Simulation summary

## α-cristobalite SiO2(101) slab bearing 4.9 single silanols (≡Si-OH) per square nanometer of surface, band of the bend of OH bonded to Si (mixed with the Si-O stretch of OH bonded to Si; one mode per cell) at the reacting site after the step O-HfBr3* + H2S → O-HfBr2(SH)* + HBr (earlier: HfBr4 binds at O-H and loses Br as HBr), simulation cell of 1.6 nm²
rev-vdW-DF2 results
remark: not checked against measurements; the product may have lower forms
surface-normal component of the infrared intensity per cell: 23 km/mol